Simulation summary

Calculations on CaCuO2 in P4/mmm (temperature: 300) with Boltzmann equation in PET-OMat, on a structure that the potential relaxed and DFT didn't (remark: without scattering by spins) yield a κL along b at 300 K (BTE, MLIP) of 8.26 W m-1 K-1 and a MLIP-based BTE lattice thermal conductivity along c at 300 K of 4.29 W m-1 K-1.